First-principles data

formula  system  method  remark  result
gaseous CrI2  name: chromium diiodide  ωB97M-V//ωB97X-D3(BJ)  not checked against measurements  adiabatic ionisation potential (AIP) for forming the rearranged cation 8.94 eV; EA_adiab 3.04 eV
the aqueous cleavage of the Si-N bond of Si(NH2)3-N(CH3)2 (a cluster model of SiCN) by H3PO4  3 further explicit waters, etchant at 1 mol/L, associative path  PBE0-D3(BJ)/SMD//B3LYP-D4  this method missed its lab check; probably overstates the barrier, as another protonated group would leave first; ωB97M-V's Si-N barriers are far below those from measured etch rates  Δ‡G at 25 °C (greatest increase from the reactants or any preceding local minimum) 46.8 kJ mol⁻¹; log10 of the pseudo-first-order Eyring rate constant per bond in s⁻¹ at 25 °C and 1 mol/L etchant 4.6
splitting of chemisorbed SiHI into adsorbed SiI and a hydrogen adatom on Si-terminated C54-type TiSi2(111)  -  harmonic transition-state theory on rev-vdW-DF2  this method missed its lab check on barriers  log10(k_1/s⁻¹), forward step, T = 200 °C 8.1; log10(k_1/s⁻¹), forward step, T = 300 °C 9.0; log10(k_1/s⁻¹), forward step, T = 400 °C 9.6; log10(k_rev/s⁻¹) at 300 °C, per site at unit coverages 9.1
pristine Mo(110)  O atom (bonded to Mo, and to Mo of the surface) of intact adsorbed MoO2Cl2, at a coverage of 0.89/nm²  r2SCAN+rVV10  partly dissociated, with a bond stretched by over 18%; at best metastable, as a reacted form is lower  bond distance R(O–Mo) 1.93 Å; oxygen–molybdenum bond distance to the surface 1.91 Å; height h above the top non-H atom of the adsorbate-free slab 2.2 Å
gaseous As2  name: diarsenic  binary-encounter-Bethe (BEB) theory on Hartree-Fock orbitals with an ωB97M-V threshold  not checked against measurements  maximum total electron ionization cross section σ_max 8.66 Å²; electron energy at the peak of the ionisation cross section 50 eV
thermal PtSi ALD on PtSi(011) (Si termination, b < a < c) with Pt(CH3)2(CO)2 precursor followed by SiH2Cl2 co-reactant  doses: 10 Pa for 2 s then 100 Pa for 10 s, with 5 s purges  a mean-field microkinetic model on RPBE//rev-vdW-DF2 (worse than guessing on published processes)  this model missed its lab check; growth from the precursor alone may be false; the model has no sink for the precursor's carbon, so any that stays limits growth; saturation is unsure, as dense layers rebuild the surface; no growth of PtSi, with solid SiC favoured; that may be false, as this functional puts deposition too far uphill  net growth per cycle of platinum at a deposition temperature of 100 °C 0.00 atoms/nm²; net growth per cycle of silicon at a deposition temperature of 100 °C 0.00 atoms/nm²
amorphous form of InGaZnO4  O atom (bonded to 1 In and 2 Ga; 2.63 Å from the defect) at an O vacancy (charge +2; the missing O was bonded to 2 Ga and 1 Zn; nearest metals Zn at 1.6 Å, Ga at 2.3 Å, Ga at 2.3 Å, Ga at 2.6 Å and Ga at 3.2 Å)  LAK on r2SCAN geometries  such values missed their lab check; a learned potential made the glass  NQCC C_Q for ¹⁷O 4.26 MHz
hydroxylated (101) face of α-cristobalite SiO2 with 4.9 OH nm⁻² present as single silanols  band of the C-C stretch of CH bonded to two C and Hf (mixed with the rock of CH3 bonded to N; skeletal bend at Hf bonded to five C, two N and O; the lower in wavenumber of 2 such; one mode per cell) at the reacting site before the step O-Hf(C5H5)(NMe2)2* → O-HfH(C5H5)(NMe2)* + MeN=CH2 (earlier: HfCp(NMe2)3 binds at O-H and loses NMe2 as HNMe2), 1.6 nm² surface cell  rev-vdW-DF2  not checked against measurements  infrared intensity per cell for polarization perpendicular to the surface 0.6 km/mol
CHC(a) → CH(a) + C(a) on the ruthenium (10-15) surface  -  r2SCAN+rVV10//rev-vdW-DF2  the same calculation in rev-vdW-DF2 missed its lab check  E_TS − E_IS, with the adsorbed reactant as initial state 1.33 eV
amorphous In-Ga-Zn oxide (In:Ga:Zn = 1:3:6)  O atom (bonded to 1 In, 1 Ga and 1 Zn; 3.62 Å from the defect) at interstitial H (charge +1; as a hydroxyl; nearest metals Zn at 2.5 Å, In at 2.5 Å, Zn at 2.8 Å, In at 2.8 Å and Zn at 2.8 Å)  r2SCAN  not checked against measurements; a learned potential made the glass; without the cell's charged background, about 0.2 eV higher per unit of positive charge; with the core hole its sign may differ  initial-state O 1s binding energy relative to the average for oxygen in the defect-free film 0.39 eV; O 1s BE shift (initial state only, same atom, defective minus pristine) -0.25 eV
Sc(CH3CH(CH2)CH3)Cp2 adsorbed on Al/Sc-terminated Al3Sc(111)  -  rev-vdW-DF2  this method missed its lab check; a pose with a barely broken bond is lower; some starts fell apart, so it may be short-lived  energy of formation from Sc(s), CH4(g) and H2(g) 10.69 eV
S–K pair (neutral atoms, isolated)  most stable electronic state found within the spin-unrestricted approach  scalar-relativistic r2SCAN  -  N_α − N_β at R = 1 Å 1; N_α − N_β at R = 1.1 Å 1; N_α − N_β at R = 1.2 Å 1; N_α − N_β at R = 1.3 Å 1; N_α − N_β at R = 1.4 Å 1; N_α − N_β at R = 1.5 Å 1